Computed values

Fr$_{2}$LiInSb$_{2}$ [No. 72]
functional: r2SCAN+rVV10
electrons per atom (filled shells, In 5s): 1.1
band centre from the valence band top (filled shells, In 5s): -5.57 eV
electrons per atom (filled shells, In 5p): 1.9
electrons per atom (filled shells, Sb 5s): 1.7
band centre from the valence band top (filled shells, Sb 5s): -8.41 eV
electrons per atom (filled shells, Sb 5p): 4.2

Ta$_{2}$NbSe$_{4}$ [No. 12]
functional: DFT-r2SCAN
mean Bader basin volume (Ta): 14.6 Å³
mean Bader basin volume (Nb): 15.6 Å³
mean Bader basin volume (Se): 24.2 Å³